First-principles data

PBEsol predicts that N diffusion along the Σ3 (112)[1-10] symmetric tilt grain boundary in bcc Mo (remark: the same calculation in r2SCAN missed its lab check) has a relative energy of substitutional N, referenced to the most stable N state there of 2.04 eV and a relative energy of interstitial N, referenced to the most stable N state there of 0.00 eV.